We ran r2SCAN meta-GGA on Ca2Ir2Si2C [C2/m] and found that its main component Vzz of the EFG tensor at C is -4.10 ×10²¹ V/m² and its asymmetry parameter of the electric field gradient at C is 0.38.
When NiZrB4 [Cmmm] is calculated with r2SCAN meta-GGA, the main component Vzz of the EFG tensor at Zr is -0.49 ×10²¹ V/m², the asymmetry parameter of the electric field gradient at Zr is 0.63, the magnitude of the Zr quadrupole coupling constant is 2.07 MHz, the max. NQR freq. (Zr) is 0.583 MHz, the main component Vzz of the EFG tensor at Ni is 3.33 ×10²¹ V/m² and the asymmetry parameter of the electric field gradient at Ni is 0.13.
We ran r2SCAN meta-GGA on AlZnTi4O2 [P-6m2] and found that its main component Vzz of the EFG tensor at Zn is -8.80 ×10²¹ V/m², its asymmetry parameter of the electric field gradient at Zn is 0.00, its magnitude of the Zn quadrupole coupling constant is 26.0 MHz, its max. NQR freq. (Zn) is 7.79 MHz, its main component Vzz of the EFG tensor at Al is -3.75 ×10²¹ V/m² and its asymmetry parameter of the electric field gradient at Al is 0.00.
We ran r2SCAN+rVV10 on LaGdO2Br2 [P4mm] and found that its main component Vzz of the EFG tensor at La is 7.69 ×10²¹ V/m², its asymmetry parameter of the electric field gradient at La is 0.00, its magnitude of the La quadrupole coupling constant is 38.3 MHz, its max. NQR freq. (La) is 8.21 MHz, its main component Vzz of the EFG tensor at Gd is 18.8 ×10²¹ V/m² and its asymmetry parameter of the electric field gradient at Gd is 0.00.
We ran r2SCAN meta-GGA on SnIn2AuBa [I4mm] and found that its main component Vzz of the EFG tensor at Ba is 5.92 ×10²¹ V/m², its asymmetry parameter of the electric field gradient at Ba is 0.00, its magnitude of the Ba quadrupole coupling constant is 33.8 MHz, its max. NQR freq. (Ba) is 16.9 MHz, its main component Vzz of the EFG tensor at In is 9.58 ×10²¹ V/m² and its asymmetry parameter of the electric field gradient at In is 0.58.
We ran r2SCAN+U on CeNaP4O12 [P21/c] and found that its main component Vzz of the EFG tensor at Na is 0.64 ×10²¹ V/m², its asymmetry parameter of the electric field gradient at Na is 0.50, its magnitude of the Na quadrupole coupling constant is 1.61 MHz and its max. NQR freq. (Na) is 0.841 MHz.
We ran r2SCAN meta-GGA on V2RbAsO8 [P-3] and found that its main component Vzz of the EFG tensor at Rb is 1.56 ×10²¹ V/m², its asymmetry parameter of the electric field gradient at Rb is 0.00, its magnitude of the Rb quadrupole coupling constant is 5.02 MHz, its max. NQR freq. (Rb) is 2.51 MHz, its main component Vzz of the EFG tensor at V is -1.74 ×10²¹ V/m² and its asymmetry parameter of the electric field gradient at V is 0.00.
When WNi2MgO6 [R3] is calculated with r2SCAN+U, the main component Vzz of the EFG tensor at Mg is 0.72 ×10²¹ V/m², the asymmetry parameter of the electric field gradient at Mg is 0.00, the magnitude of the Mg quadrupole coupling constant is 3.45 MHz, the max. NQR freq. (Mg) is 1.03 MHz, the main component Vzz of the EFG tensor at W is 5.00 ×10²¹ V/m² and the asymmetry parameter of the electric field gradient at W is 0.00.
We ran r2SCAN meta-GGA on IrPaNa2O6 [C2/m] and found that its main component Vzz of the EFG tensor at Na is -0.55 ×10²¹ V/m², its asymmetry parameter of the electric field gradient at Na is 0.12, its magnitude of the Na quadrupole coupling constant is 1.40 MHz and its max. NQR freq. (Na) is 0.699 MHz.
We ran r2SCAN meta-GGA on PtPd9Y2 [P4/mmm] and found that its main component Vzz of the EFG tensor at Y is 0.00 ×10²¹ V/m².
When Fe2GeO4 [I41/a] is calculated with r2SCAN+U, the main component Vzz of the EFG tensor at O is 10.1 ×10²¹ V/m², the asymmetry parameter of the electric field gradient at O is 0.02, the magnitude of the O quadrupole coupling constant is 6.22 MHz and the max. NQR freq. (O) is 1.87 MHz.
We ran r2SCAN meta-GGA on Ga2Y4Te [I-42d] and found that its main component Vzz of the EFG tensor at Te is 11.6 ×10²¹ V/m² and its asymmetry parameter of the electric field gradient at Te is 0.00.
When Pt2MnSc [Pmmm] is calculated with r2SCAN meta-GGA, the main component Vzz of the EFG tensor at Sc is 1.14 ×10²¹ V/m², the asymmetry parameter of the electric field gradient at Sc is 0.99, the magnitude of the Sc quadrupole coupling constant is 6.07 MHz, the max. NQR freq. (Sc) is 1.16 MHz, the main component Vzz of the EFG tensor at Mn is 1.59 ×10²¹ V/m² and the asymmetry parameter of the electric field gradient at Mn is 0.53.
We ran r2SCAN meta-GGA on Rh3MnY2 [R-3m] and found that its main component Vzz of the EFG tensor at Y is 2.14 ×10²¹ V/m², its asymmetry parameter of the electric field gradient at Y is 0.32, its main component Vzz of the EFG tensor at Mn is -4.28 ×10²¹ V/m², its asymmetry parameter of the electric field gradient at Mn is 0.09, its magnitude of the Mn quadrupole coupling constant is 34.2 MHz and its max. NQR freq. (Mn) is 10.2 MHz.
We ran r2SCAN meta-GGA on Zn3Cu2Ca3 [Cmcm] and found that its main component Vzz of the EFG tensor at Cu is 1.93 ×10²¹ V/m², its asymmetry parameter of the electric field gradient at Cu is 0.02, its magnitude of the Cu quadrupole coupling constant is 10.2 MHz and its max. NQR freq. (Cu) is 5.12 MHz.
We ran r2SCAN meta-GGA on CuPd6Fe [P4/mmm] and found that its main component Vzz of the EFG tensor at Fe is -0.86 ×10²¹ V/m², its asymmetry parameter of the electric field gradient at Fe is 0.00, its main component Vzz of the EFG tensor at Cu is 0.49 ×10²¹ V/m², its asymmetry parameter of the electric field gradient at Cu is 0.00, its magnitude of the Cu quadrupole coupling constant is 2.59 MHz and its max. NQR freq. (Cu) is 1.29 MHz.